Calculated properties

Crystal  Space group  System  Method  Remark  Lowest eigenvalue of the elastic dipole tensor in charge state +2, with the Fermi level at the VBM (positive for lattice expansion) [eV]  Second-largest principal value of the elastic dipole tensor Pij at q = +2 with the Fermi level at the valence band edge (positive sign for expansion) [eV]  Largest principal elastic dipole component, q = +2, Fermi level referenced to and set at the VBM (positive sign for lattice dilation) [eV]
o-HfO2  Pca21  O-site C adjacent to Hf-site Mg (C_{O}–Mg_{Hf}), in its lowest form at each charge  DD-r²SCAN  not checked against measurements  -1.9  6.3  11.9
4H-SiC  P63mc  interstitial W, in its lowest form at each charge  HSE  not checked against measurements  16.4  25.1  25.5